First-principles data

[PBE0-D3(BJ)/SMD//B3LYP-D4] the aqueous cleavage of the Si-O bond of SiF-O at a corner of the prism Si6O9, on the edge between its two triangles, whose other corners bear H (a cluster model of SiO2) by OH⁻, 3 further explicit waters, etchant at 1 mol/L, associative path (remark: this method missed its lab check): Gibbs free energy of the reactant complex relative to the separated reactants at 25 °C = 38.1 kJ/mol, G_rel of the Si–O bond-forming, H-transfer transition state TS1 (25 °C, zero at separated reactants) = 50.2 kJ/mol, ΔG of the adduct intermediate with respect to the separate reactants at 25 °C = -39.4 kJ/mol, free energy of the second transition state (Si–O bond breaking) relative to the isolated reactants at 25 °C = 5.0 kJ/mol, G_rel of the product complex (25 °C, reference: infinitely separated reactants) = -45.3 kJ/mol
[ωB97M-V/C-PCM//B3LYP-D4] the aqueous cleavage of the Si-Ge bond of SiH-Ge at a corner of a ten-atom cage cut from silicon and capped with H, as on a (111) face, with Si elsewhere (a cluster model of SiGe) by HF2⁻, 3 further explicit waters, etchant at 1 mol/L, associative path (remark: this method missed its lab check): Gibbs free energy of the reactant complex relative to the separated reactants at 25 °C = 36.6 kJ/mol, Gibbs free energy of the first transition state (Si-F bond formation) relative to the separated reactants at 25 °C = 57.9 kJ/mol, Gibbs free energy at 25 °C of adduct intermediate Int1 referenced to the infinitely separated reactants = 50.5 kJ/mol, ΔG of the second intermediate vs. separated reactants (bond broken, new group bound to the center, 25 °C) = 76.1 kJ/mol, TS3 free energy referenced to the free reactants (H transfer, 25 °C) = 82.7 kJ/mol, G_rel of the product complex (25 °C, reference: infinitely separated reactants) = -20.5 kJ/mol
[r2SCAN-D4/SMD//B3LYP-D4] H3PO4-induced splitting of YF2(H2O)-OY(OH)2(H2O) (Y2O3 model cluster) at its Y–O bond under aqueous conditions, 3 extra explicit H2O, [etchant] = 1 M, incoming ligand coordinates to the metal first (remark: this method missed its lab check; includes the metal's uptake of water; the metal may hold too few waters; forms with a further bridge, which can be much lower, were left out): Gibbs free energy of the reactant complex relative to the separated reactants at 25 °C = -141.6 kJ/mol, Gibbs free energy of the first transition state (Y-O bond formation) relative to the separated reactants at 25 °C = -137.3 kJ/mol, Gibbs energy change at 25 °C from the separated reactants to the first intermediate (bond uncleaved, metal bearing a new group other than water) = -172.7 kJ/mol, Gibbs energy at 25 °C of the second transition state, where the yttrium–oxygen bond forms, referenced to infinitely separated reactants = -156.8 kJ/mol, second-intermediate free energy referenced to the free reactants (bond not yet broken, entering group other than water bonded to the metal, 25 °C) = -178.0 kJ/mol, G_rel of the product complex (25 °C, reference: infinitely separated reactants) = -146.8 kJ/mol
[ωB97M-V/C-PCM//B3LYP-D4] cleavage of the Si–Si bond in the Si cluster model SiH2(SiH3)-SiH3 by aqueous HF2⁻, explicit solvation by 4 further H2O, 1 mol dm⁻³ etchant, by an associative mechanism (remark: this method missed its lab check): Gibbs free energy of the reactant complex relative to the separated reactants at 25 °C = 35.2 kJ/mol, ΔG‡(TS1) relative to separated reactants (Si–F formation + 2 H transfers, 25 °C) = 65.4 kJ/mol, ΔG of the adduct intermediate with respect to the separate reactants at 25 °C = 59.5 kJ/mol, TS2 free energy relative to the sum of the isolated reactants (Si-Si breaking, transfer of 2 H, T = 25 °C) = 108.8 kJ/mol, G_rel of the product complex (25 °C, reference: infinitely separated reactants) = -59.9 kJ/mol